Computed values

Compound; System; Functional; Remark; Result
biaxially strained H-covered Si(001)-(2×1), ε = −1.5%; "reaction Ge2H6(g) + H* → GeH3* + GeH4(g) (exchange with a surface group; the molecule's Ge atom gives one of its own H atoms to the leaving group, and takes the surface's) at a surface Si atom, 2.29 nm² cell"; rev-vdW-DF2//r2SCAN+rVV10; not checked against measurements; "transition-state energy relative to the adsorbed state 1.63 eV; transition state energy with respect to the isolated reactants 1.31 eV; reverse reaction barrier relative to the adsorbed product state 1.62 eV; overall energy barrier including desorption (largest rise from any state to a later one) 1.63 eV"
amorphous SiO2 surface bearing 4.1 OH per square nanometre; etch step (*O)3SiF + HF(g) → (*O)2SiF2 + *OH (HF breaking the Si-O back bond), at a site where one Si atom starts bonded to F at 1.59, O at 1.60, O at 1.63, O at 1.63 Å, 1.45 nm² cell; rev-vdW-DF2//r2SCAN+rVV10; "r2SCAN+rVV10 missed its lab check on barriers; one patch of a glass that a learned potential made; one site of one small amorphous model; the reference surface relaxed to a lower form; the surface is metastable, as it has a lower form"; "ΔE‡ relative to the adsorbed state 1.16 eV; TS energy relative to separated reactants 0.60 eV; reverse barrier 1.62 eV"